AlN (P6_3mc, #186), ordered Zn-for-Al substitution (1 per 8 Al sites), WZ structure, P3m1 Al7ZnN8 cell, charge state q = 0, (10-10)[-12-10] shear loading, other σ_ij = 0 / HSE06 on r2SCAN geometries (remark: not checked against measurements; earlier instabilities weren't tested) / ideal shear strength (estimated at r2SCAN's peak strain): 16.4 GPa
W (Im-3m, #229), fully relaxed (110)[1-11] shear deformation / r2SCAN meta-GGA (remark: this method missed its lab check) / ideal shear strength (first peak of the true stress): 19.0 GPa / ratio of the ideal strength to the shear modulus: 0.109
Si (Fd-3m), ordered alloy with B on 1 of 8 Si sites, neutral Si7B cell of symmetry P-43m, in shear on (111) along [11-2], other stresses relaxed / DFT (PBEsol) (remark: not checked against measurements; earlier instabilities weren't tested) / ideal shear strength (first peak of the true stress): 7.22 GPa / engineering shear strain at the peak stress: 30.3 % / change in the ideal shear strength from the pure host's: 7.8 %
La2O3 (P-3m1), A-type structure, in shear on (11-20) along [0001], other stresses relaxed / HSE06 on r2SCAN geometries (remark: the same calculation in r2SCAN missed its lab check; the indices depend on the axes' setting, which may be turned 180° about c from the usual one) / ideal shear strength (estimated at r2SCAN's peak strain): 6.50 GPa
Ir (Fm-3m, #225), fully relaxed (110)[1-10] shear deformation / r2SCAN meta-GGA (remark: this method missed its lab check; in r2SCAN an instability sets in before the peak) / ideal shear strength (first peak of the true stress): 33.2 GPa / ratio of the ideal strength to the shear modulus: 0.173
InP (F-43m, #216), fully relaxed (110)[1-10] shear deformation / DFT (PBEsol) (remark: the same calculation in r2SCAN missed its lab check; another distortion may set in much earlier) / ideal shear strength (first peak of the true stress): 4.62 GPa
GaAs (F-43m), in shear on (111) along [11-2], other stresses relaxed / RPBE (remark: the same calculation in r2SCAN missed its lab check) / ideal shear strength (first peak of the true stress): 5.26 GPa
MoSi2 (I4/mmm, #139), C11b crystal, shear plane (011), shear direction [100], cell otherwise free to relax / DFT (PBEsol) (remark: the same calculation in r2SCAN missed its lab check; in r2SCAN an instability sets in before the peak) / ideal shear strength (first peak of the true stress): 27.6 GPa
Ga2O3 (C2/m, #12), β-Ga2O3 structure, b < c < a, β = 104°, (100)[00-1] shear, other stress components relaxed / RPBE (remark: the same calculation in r2SCAN missed its lab check) / ideal shear strength (first peak of the true stress): 11.2 GPa
AlRu (Pm-3m, #221), relaxed (110)[001] shear, constant hydrostatic P = 4 GPa, stress and strain measured from the pressurized state / RPBE (remark: not checked against measurements; in r2SCAN an instability sets in before the peak) / ideal shear strength (first peak of the true stress): 17.5 GPa / engineering shear strain at the peak stress: 22.7 %
SiC (P6_3mc, #186), 4H, relaxed (pure) shear in the (10-10)[-12-10] system / HSE06 on r2SCAN geometries (remark: the same calculation in r2SCAN missed its lab check) / ideal shear strength (estimated at r2SCAN's peak strain): 38.8 GPa
HfO2 (P2_1/c, #14), baddeleyite form, lattice parameters a < b < c, monoclinic angle β = 100°, under (110)[001] shear stress only / RPBE (remark: the same calculation in r2SCAN missed its lab check) / ideal shear strength (first peak of the true stress): 6.27 GPa